Calculated properties

BLYP gives an isolated sheet of TaS2 (+1.6% biaxial strain in its plane) a work function of 4.90 eV.
PBE predicts that trigonal ZnMg5O6 (P-3m1) has a computed smallest direct gap of 3.793 eV.